Computed values

CsHg8 (space group I4/mmm), (301) surface; r²SCAN; work function 3.00 eV
Ir2Ge3 (11-20) (space group #167); r²SCAN; work function 4.65 eV
PbZr2C MAX phase (10-10); GGA-PBEsol; work function 3.72 eV
Co5BaP3 (130) (space group #63); r²SCAN; work function 3.38 eV